r2SCAN+rVV10 run on α-cristobalite SiO2(101) with 4.9 single silanols per nm², band of the symmetric Si-O stretch of O bonded to two Si (mixed with the Si-C stretch of CH2 bonded to C and Si; skeletal bend at Si bonded to C and three O; one mode per cell) at the reacting site after the step O-H* + Si(nPr)(OMe)3 → O-Si(nPr)(OMe)2* + MeOH, 1.6 nm² cell (remark: the product may have lower forms) finished: mean length of the stretching bonds = 1.615 Å, Cartesian force constant between the bond's two atoms (along the bond) = 26.3 eV/Å²